Computed values

When a (10-10)-oriented La3PdSn3Ge2 surface (P-62m, #189) (19.8 Å film) is calculated with r²SCAN+SOC (remark: doubtful: the cells may differ in a second way, such as a distortion that only some of them made, so their differences needn't come from the stated change), the density of states within about 0.2 eV of the Fermi level is 0.404 states/eV per atom. When a (101)-oriented ZrW4Mo5 surface (P4/mmm, #123) (12.4 Å film) is calculated with r²SCAN+SOC, the density of states within about 0.2 eV of the Fermi level is 0.698 states/eV per atom. When a (11-20)-oriented Nb3V4Sn2 surface (P-3m1, #164) (9.0 Å film) is calculated with PBEsol, the density of states within about 0.2 eV of the Fermi level is 1.193 states/eV per atom. We ran HSE06 on FeCo4 (I4/m, #87) and found that its density of states within about 0.2 eV of the Fermi level is 0.366 states/eV per atom, its spin polarisation near the Fermi level is -41.34 % and its largest spin moment on one atom is 3.273 μB. We ran r²SCAN on a (110)-oriented MgScCu2 surface (Fm-3m, #225) (6.7 Å film) and found that its density of states within about 0.2 eV of the Fermi level is 0.647 states/eV per atom. When RuCo2CuAl4 (I4/mmm, #139) is calculated with HSE03, the density of states within about 0.2 eV of the Fermi level is 0.192 states/eV per atom. We ran r²SCAN on the (11-20) surface of Zr2TaC2N (P3m1) (8.1 Å film) and found that its density of states within about 0.2 eV of the Fermi level is 0.356 states/eV per atom. When the (110) surface of MgCoAs (Pnma) (8.4 Å film) is calculated with r²SCAN+rVV10 (remark: doubtful), the density of states within about 0.2 eV of the Fermi level is 0.275 states/eV per atom, the spin polarisation near the Fermi level is 42.59 % and the largest spin moment on one atom is 1.607 μB. When a (10-10)-oriented Au7Cu2 surface (P-62m, #189) (20.0 Å film) is calculated with vdW-DF-cx, the density of states within about 0.2 eV of the Fermi level is 0.264 states/eV per atom. We ran rev-vdW-DF2 on the (11-20) surface of InAuCuBi (P3m1) (6.5 Å film) and found that its density of states within about 0.2 eV of the Fermi level is 0.535 states/eV per atom. When a (001)-oriented YCoAl2 surface (Cmcm, #63) (14.0 Å film) is calculated with PBEsol, the density of states within about 0.2 eV of the Fermi level is 0.646 states/eV per atom. When the (110) surface of PdCrO4 (I41md) (6.7 Å film) is calculated with PBEsol, the density of states within about 0.2 eV of the Fermi level is 0.283 states/eV per atom, the spin polarisation near the Fermi level is 49.18 % and the largest spin moment on one atom is 1.231 μB.